Calculated properties

According to HSE03+SOC, a (11-20) film of CaNiSi2 (about 8 Å thick (on the ordered crystal's own axes), with La for the outermost Ca) has a workfunction of 3.6 eV.
At the DFT (r2SCAN) level, the (001) surface of Sr8Ca in I4/mmm (11.8 Å film) shows a workfunction of 2.6 eV.
According to DFT (PBEsol), the (110) facet of YAl in Pm3̄m, cubic (15.1 Å thick film) has a workfunction of 3.4 eV.
At the DFT (r2SCAN) level, a (100)-oriented film of IrRu₃Hf₄ (approx. thickness: 11 Å, orientation: {110} (parent cubic basis)) shows a workfunction of 4.4 eV.
At the DFT-LDA level, the (100) facet of NiTa₂Si₂ in C2/m, monoclinic (8.3 Å thick film) shows a workfunction of 4.7 eV.
At the r2SCAN+SOC level, the (101) facet of In₂Pd₄La in I4/mmm, tetragonal (8.7 Å thick film) shows a workfunction of 4.4 eV.
At the DFT (PBEsol) level, the (110) facet of ZnPdRhY in F4̄3m, cubic (4.5 Å thick film) shows a workfunction of 3.4 eV.
At the DFT (r2SCAN) level, the (001) surface of Nb4Ru in C2/m (8.5 Å film) shows a workfunction of 3.7 eV.
According to DFT (PBEsol), the (11-20) surface of BaLa2Co in R-3m (4.0 Å film) has a workfunction of 2.3 eV.
At the r2SCAN+SOC level, the (110) surface of AuCu8 in I4/mmm (10.9 Å film) shows a workfunction of 4.5 eV.
According to DFT (PBEsol), the (101̄0) facet of BiGa₃ in P6₃/mmc, hexagonal (11.4 Å thick film) has a workfunction of 4.2 eV.
At the DFT (r2SCAN) level, the (010) surface of Sc6Ge2PTe3 in C2/m (5.9 Å film) shows a workfunction of 4.0 eV.
At the DFT (PBEsol) level, the (100) surface of Zr2InAl in I-4m2 (6.2 Å film) shows a workfunction of 3.8 eV.
According to HISS, a (001)-oriented film of NiTi₃ (thickness of about 8 Å, with substitution of the outermost Ni by Fe) has a workfunction of 4.2 eV.
According to DFT (PBEsol), the (010) surface of TaMoN in Cm (5.9 Å film) has a workfunction of 4.0 eV.
According to DFT (r2SCAN), the (110) facet of Rh₄MoZr₅ in P4/mmm, tetragonal (7.0 Å thick film) has a workfunction of 4.0 eV.
At the HSE12s level, a (001)-oriented film of molybdenum (thickness t ≈ 8 Å) shows a workfunction of 4.2 eV.
According to DFT (r2SCAN), the (101) facet of Ga₄Co₅Ge in P4/mmm, tetragonal (11.1 Å thick film) (remark: doubtful) has a workfunction of 4.2 eV.
According to DFT (PBEsol), the (100) facet of Ag₄Ti in I4/m, tetragonal (16.1 Å thick film) has a workfunction of 4.5 eV.
At the DFT (PBEsol) level, vanadium incorporated on the Ta sublattice in a sheet of tantalum ditelluride (1-in-12 replacement) shows a workfunction of 5.0 eV.
At the DFT-LDA level, the (110) surface of ZrPtZn2 in F-43m (4.5 Å film) shows a workfunction of 4.0 eV.
According to r2SCAN+D3(BJ)-ATM, the (0001) facet of Ru₃Ta in P6₃/mmc, hexagonal (4.3 Å thick film) has a workfunction of 4.6 eV.
According to DFT (PBEsol), the (101̄0) facet of hexagonal SnTi₃ (15.2 Å thick film) has a workfunction of 4.3 eV.
According to DFT (r2SCAN), the (110) facet of AuNbZr₂ in P4/mmm, tetragonal (7.3 Å thick film) has a workfunction of 4.1 eV.
According to AM05, the (010) facet of CuAuBa₂ in Amm2, orthorhombic (4.5 Å thick film) has a workfunction of 0.9 eV.
According to hybrid DFT (HSE06), the (110) facet of CoSnGe in F4̄3m, cubic (10.4 Å thick film) has a workfunction of 4.6 eV.
According to DFT (r2SCAN), the (110) surface of Rh2NiGa3 in P4/mmm (8.5 Å film) has a workfunction of 4.8 eV.
According to DFT (r2SCAN), the (11-20) surface of InVSe2 in P-6m2 (9.8 Å film) has a workfunction of 4.7 eV.
According to hybrid DFT (HSE06), the (101̄0) facet of Ga₃Pd₂Ca₃Ge in P6̄2m, hexagonal (6.3 Å thick film) has a workfunction of 2.7 eV.
At the DFT (PBEsol) level, the (001) facet of tetragonal yttrium dicarbide in I4/mmm, tetragonal (12.3 Å thick film) shows a workfunction of 4.4 eV.
At the r2SCAN+rVV10 level, the (001) facet of PtIr₂ in Cmcm, orthorhombic (9.6 Å thick film) shows a workfunction of 5.8 eV.
According to r2SCAN+D3(BJ)-ATM, the (101̄0) facet of Zn₂Ag₃Sc in P6₃/mmc, hexagonal (3.9 Å thick film) has a workfunction of 4.0 eV.